DFT results

At the r2SCAN+rVV10 level, the Ru/o-Hf₀.₅Zr₀.₅O₂/Ru stack in short circuit ((111)-oriented Pca2_1 film, (0001)-oriented metal) (6 cation planes thick, ordered alloy, hcp Ru strained to fit the film, abrupt single-domain model, polarization counted from cubic fluorite, with In in place of all the outermost cations and 1/2 O removed for each outermost cation at its top interface, polarized away from the top interface, at the interface that the polarization points toward) (remark: not checked against measurements) shows an interfacial O–Ru contact density (O in the film, Ru in the electrode) of 6.6 per nm², a shortest distance from a film oxygen atom to an electrode ruthenium atom of 2.04 Å, a mean interfacial bond length between film O and electrode Ru of 2.09 Å, an interfacial Zr–Ru contact density (Zr in the film, Ru in the electrode) of 17.7 per nm², a shortest distance from a film zirconium atom to an electrode ruthenium atom of 2.99 Å and a mean interfacial bond length between film Zr and electrode Ru of 3.43 Å.

At the r2SCAN+rVV10 level, a shorted capacitor of polar (Pca21) HfO2 (111) between Ru(0001) electrodes (6 cation planes thick, hcp Ru strained to fit the film, abrupt single-domain model, polarization counted from cubic fluorite, with 1 O removed for each outermost cation at its top interface, polarized away from the top interface, at the interface that the polarization points away from) (remark: not checked against measurements) shows an interfacial O–Ru contact density (O in the film, Ru in the electrode) of 2.2 per nm², a shortest distance from a film oxygen atom to an electrode ruthenium atom of 2.25 Å, a mean interfacial bond length between film O and electrode Ru of 2.25 Å, an interfacial Hf–Ru contact density (Hf in the film, Ru in the electrode) of 37.9 per nm², a shortest distance from a film hafnium atom to an electrode ruthenium atom of 2.55 Å and a mean interfacial bond length between film Hf and electrode Ru of 3.11 Å.

At the r2SCAN+rVV10 level, a shorted capacitor of polar (Pca21) Hf0.5Zr0.5O2 (001) between RuAl(110) electrodes (8 cation planes thick, ordered alloy, CsCl-type RuAl strained to fit the film, abrupt single-domain model, polarization counted from cubic fluorite, with 1/2 F added for each outermost cation at its top interface, polarized away from the top interface, at the interface that the polarization points away from) (remark: not checked against measurements) shows an interfacial O–Ru contact density (O in the film, Ru in the electrode) of 6.3 per nm², a shortest distance from a film oxygen atom to an electrode ruthenium atom of 2.06 Å, a mean interfacial bond length between film O and electrode Ru of 2.16 Å, an interfacial F–Ru contact density (F in the film, Ru in the electrode) of 1.3 per nm², a shortest distance from a film fluorine atom to an electrode ruthenium atom of 2.25 Å and a mean interfacial bond length between film F and electrode Ru of 2.25 Å.